Computed values

GaAlNP [Pmm2]; MACE-MPA-0 (machine-learned potential); energy of formation -0.54 eV per atom
ordered Hg0.5Zn0.5Se [P3m1]; LAK (remark: doubtful: it includes the strain energy of another functional's geometry); energy of formation -0.43 eV per atom
ordered Sc0.6In0.4N [Immm]; LDA (remark: doubtful: it includes the strain energy of another functional's geometry); energy of formation -1.35 eV per atom
Sb4Se3TeS2 [Cm]; r2SCAN+D4 (remark: doubtful: it includes the strain energy of another functional's geometry); energy of formation -0.25 eV per atom
Co3AlFe2 [P-3m1]; PET-OMat-S (machine-learned potential); energy of formation -0.25 eV per atom
LaTi3Si4 [Pm]; MS2 (remark: doubtful: it includes the strain energy of another functional's geometry); energy of formation -0.45 eV per atom
FePS3 (iron thiophosphate), two-dimensional (2D) nanosheet; PBEsol; energy of formation -0.27 eV per atom
Pt4Al2P3I3 [P3m1]; r2SCAN (remark: doubtful: it includes the strain energy of another functional's geometry); energy of formation -0.33 eV per atom
GaAl4Sb5 [R3m]; MACE-MPA-0+D3(BJ) (machine-learned potential); energy of formation -0.09 eV per atom
SrAlSnH [P3m1]; LDA (remark: doubtful: it includes the strain energy of another functional's geometry); energy of formation -0.54 eV per atom
PtNi2Si6 [P-3m1]; r2SCAN (remark: doubtful: it includes the strain energy of another functional's geometry); energy of formation -0.34 eV per atom
Pb2ZrTiO6 (lead zirconate titanate 50/50) [P4mm]; PBEsol; energy of formation -2.46 eV per atom
ordered Hf0.5Zr0.5Br4 [P2]; r2SCAN (remark: doubtful: it includes the strain energy of another functional's geometry); energy of formation -1.76 eV per atom
NiW [P4/mmm]; r2SCAN; energy of formation 0.12 eV per atom
Li2S3 (dilithium trisulfide) [Cmc2_1]; MACE-MPA-0 (machine-learned potential); energy of formation -0.70 eV per atom
Bi2Sb2TeSe5, two-dimensional (2D) nanosheet; revPBE+D3(BJ) (remark: doubtful: it includes the strain energy of another functional's geometry); energy of formation -0.16 eV per atom
TiMoTe4 [Pmn2_1]; LDA (remark: doubtful: it includes the strain energy of another functional's geometry); energy of formation -0.42 eV per atom
Co2Cu [I4/mmm]; PBE; energy of formation 0.12 eV per atom
Zr5Te4 [I4/m]; PET-OMAD-S (machine-learned potential); energy of formation -0.92 eV per atom
Ag4Sb4Se7S [R3m]; PBEsol; energy of formation -0.18 eV per atom
Ti5NiBPbSi [Pm]; MS2 (remark: doubtful: it includes the strain energy of another functional's geometry); energy of formation -0.36 eV per atom
Pd4TeSe3S4 [P1]; LDA (remark: doubtful: it includes the strain energy of another functional's geometry); energy of formation -0.30 eV per atom
NaLiMgMn3O8 [R3m]; PBE; energy of formation -1.94 eV per atom
Cr2Te3 (dichromium tritelluride) [R-3]; LAK (remark: doubtful: it includes the strain energy of another functional's geometry); energy of formation -0.34 eV per atom